gaseous OsOF⁻, singlet, anion of: fluorooxoosmium by ωB97X-D3(BJ) -> Os-O distance 1.667 Å, Os-F distance 1.883 Å, F-Os-O angle 180 degrees
gaseous OsO2F2, name: difluorodioxoosmium by ωB97X-D3(BJ) -> Os-O distance (center to ligand) 1.665 Å, Os-F distance (center to ligand) 1.871 Å, F-Os-F angle 79 degrees, F-Os-O angle 112 degrees, O-Os-O angle 121 degrees
gaseous Os(OH)2⁻, quartet, anion of: dihydroxoosmium by ωB97X-D3(BJ) -> Os-O distance (center to ligand) 1.971 Å, O-Os-O angle 178 degrees
gaseous OsOF2, name: difluorooxoosmium by ωB97X-D3(BJ) -> Os-O distance 1.622 Å, Os-F distance (center to ligand) 1.848 Å, F-Os-F angle 106 degrees, F-Os-O angle 127 degrees
gaseous Os(OH)⁻, quintet, anion of: hydroxoosmium by ωB97X-D3(BJ) -> Os-O distance 2.016 Å
gaseous OsO⁺, sextet, cation of: osmium monoxide by ωB97X-D3(BJ) (remark: a ground state's spin is unsure) -> Os-O distance 1.714 Å
gaseous OsO2⁻, doublet, anion of: osmium dioxide by ωB97X-D3(BJ) -> Os-O distance (center to ligand) 1.719 Å, O-Os-O angle 152 degrees
gaseous OsO, name: osmium monoxide by ωB97X-D3(BJ) (remark: a ground state's spin is unsure; lacks the spin-orbit correction) -> Os-O distance 1.624 Å